{"formula": "Co7 Cu4 Ni1", "sg": "P3m1, #156", "case": "cobalt-site palladium (site 4 of 7), x_Pd = 4.76%", "xc": "r2SCAN+rVV10", "DOS near E_F (about ±0.4 eV) [states/eV per atom]": 0.663, "spin polarisation near the Fermi level [%]": -52.75, "net spin magnetization integrated over the cell [μ_B]": 36.29, "maximum site-projected spin moment [μ_B]": 1.882}